Formula  Space group  Method  Clamped-ion permittivity ε∞ computed with the r2SCAN functional
PbLa₂Te₄ (lead lanthanum telluride)  I4̄2d  r²SCAN  12.45